Calculated properties

HSE06 gives Pd<sub>3</sub>Al (Pm-3m, cubic) a density of states within about 0.4 eV of the Fermi level of 0.529 states/eV per atom.
HSE06 gives AuAg<sub>2</sub>SiSe<sub>4</sub> (I-42m, tetragonal) a density of states within about 0.2 eV of the Fermi level of 0.570 states/eV per atom.
PBEsol predicts that the (010) facet of LaCO (C2/m, monoclinic) (4.0 Å film) has a surface energy of 0.79 J/m2.
EAM (force field) gives the (11-20) facet of PdAu<sub>2</sub> (R-3m, rhombohedral) (8.5 Å film) a surface energy of 1.31 J/m2.
PBEsol gives Rb2NaMnH6 (P-3m1) a volume of 17.2 Å³/atom.
HSE06 gives a slab model of the (0001) surface of CaAu<sub>3</sub>Zn<sub>3</sub> (about 10 Å thick (on the ordered crystal's own axes), with La for the outermost Ca) a work function of 3.13 eV.
r2SCAN+SOC predicts that I substituting for Te (site 1 of 4) in TiMo3Te8 (Cm) (1 in 16) has a density of states within about 0.4 eV of the Fermi level of 0.350 states/eV per atom.
HSE12 predicts that the (010) surface of Y2IrSi (Amm2) (8.3 Å film) has a work function of 3.52 eV.
PBEsol predicts that the point defect Ta<sub>Zr</sub> in YZr<sub>2</sub>Zn<sub>9</sub> (C2/m, monoclinic) (1 in 6) has a substitution energy of 0.88 eV.
r²SCAN gives the point defect Sn<sub>Ca</sub> in CaLa<sub>2</sub>RuO<sub>6</sub> (P2<sub>1</sub>/c, monoclinic) (1 in 4) a lattice constant a of 5.667 Å, a lattice constant b of 5.901 Å, a lattice constant c of 9.807 Å, a mean distance from the doped site to its 6 nearest neighbours of 2.085 Å and a change in volume per atom of -0.770 %.
PBEsol gives Fe<sub>2</sub>Al (P-3m1, trigonal) a magnetocrystalline anisotropy per volume (positive for an easy axis) of -0.845 MJ/m³, an orbital moment of the most magnetic element of 0.040 μB, a Poisson's ratio (Hill average) of 0.292, a longitudinal speed of sound in a polycrystal of 6.561 km/s, a transverse speed of sound in a polycrystal of 3.558 km/s and an elastic Debye temperature of 519.4 K.
PBEsol predicts that the point defect Ba<sub>Cs</sub> in CsCaHF<sub>2</sub> (P4/mmm, tetragonal) (1 in 8) (remark: doubtful) has a net spin moment of the cell of 0.335 μB and a largest spin moment on one atom of 0.024 μB.
PET-OMat-S (machine-learned potential) gives the point defect V<sub>Ru</sub><sup>0</sup> (next to 6 Al and 2 Ga) in Ru<sub>3</sub>GaAl<sub>2</sub> (Cmmm, orthorhombic) (24-atom cell, from the pure elements) a defect formation energy of 1.13 eV.
r²SCAN gives CdZnSeTe (I2<sub>1</sub>2<sub>1</sub>2<sub>1</sub>, orthorhombic) a lattice constant a of 6.086 Å, a lattice constant b of 6.087 Å and a lattice constant c of 24.68 Å.
HSE06 gives the (11-20) facet of Rh<sub>3</sub>Cu (R-3m, rhombohedral) (4.0 Å film) a density of states within about 0.2 eV of the Fermi level of 0.674 states/eV per atom.
PBEsol gives the point defect He<sub>i</sub><sup>0</sup> in double perovskite Ca<sub>2</sub>FeSbO<sub>6</sub> (40-atom cell) (remark: not the ground state) a net spin moment of the cell of 20 μB and a largest spin moment on one atom of 3.881 μB.
r²SCAN gives Fe<sub>5</sub>AlSi<sub>4</sub> (P4/mmm, tetragonal) a computed band gap of 0.00 eV.
r²SCAN predicts that the point defect Zr<sub>Sr</sub> in cubic strontium ferrate(IV) (12.5% Zr) (remark: doubtful) has a spin polarisation near the Fermi level of 8.98 %.
PBEsol predicts that a (100) film of V2Al3 (about 9 Å thick ({310} on the underlying cubic axes), with In for the outermost Al) has a mean distance to the nearest neighbour of 2.548 Å, a height between the outermost atoms of 8.021 Å and a distance from a replaced site to the nearest atom of the rest of the film of 2.668 Å.
PBEsol gives RhPt<sub>2</sub>Cu<sub>8</sub> (C2/m, monoclinic) (remark: without LO-TO splitting) a top optical phonon of 243 cm-1.
SCAN predicts that Ir<sub>3</sub>WO<sub>8</sub> (Immm, orthorhombic) (remark: doubtful: it includes the strain energy of another functional's geometry) has an energy of mixing from IrO2 and WO2 in the P42/mnm structure of -24.34 meV/atom.
LDA gives the (001) facet of Ir<sub>2</sub>NiO<sub>6</sub> (P4<sub>2</sub>/mnm, tetragonal) (13.9 Å film) a computed band gap of 0.00 eV.
HSE12s gives the (010) facet of Cs<sub>2</sub>Cu<sub>2</sub>SSe (Amm2, orthorhombic) (10.7 Å film) (remark: doubtful: it includes the strain energy of another functional's geometry) a surface energy of 0.22 J/m2.
mBEEF predicts that Sc<sub>4</sub>BiS<sub>2</sub> (P2<sub>1</sub>/m, monoclinic) has a density of states within about 0.4 eV of the Fermi level of 0.533 states/eV per atom.